DFT results

formula, space group, case, functional, remark, result
RuC4O4 (ruthenium tetracarbonyl), "Ibam, no. 72", Li-on-Ru substitution, "r²SCAN+rVV10, against HSE06's band edges", -, acceptor ionisation energy (EA − EV) 1.69 eV; depth of the deepest CTL from the closest band edge 1.42 eV
V5Te8, "C2/m, no. 12", -, DFT-r2SCAN, -, shear modulus 32 GPa; Young's modulus 80 GPa
FeNi12Si3, "P4/mmm, no. 123", -, DFT-r2SCAN, -, shear modulus 114 GPa; Young's modulus 295 GPa
cassiterite (tin(IV) oxide), -, H at an interstitial site, DFT-r2SCAN, may include the filling of a band, binding energy of an extra hydrogen atom to the host lattice -0.62 eV
Pd4CuAl, "C2/m, no. 12", -, DFT-r2SCAN, -, shear modulus 60 GPa; Young's modulus 161 GPa
Hg2CdTe2Se, "P3m1, no. 156", -, DFT-HSE06, -, calculated direct gap Eg^dir 0.17 eV; calculated band gap in the presence of spin-orbit coupling 0.00 eV
CaIn5O8 (1 0 0) surface, "P4_332, no. 212", -, DFT-r2SCAN, -, non-dissociative H2 adsorption energy with the r2SCAN functional -0.09 eV
sulvanite-type copper tantalum sulfide, -, -, HSEsol, -, average volume per atom 21 Å3/atom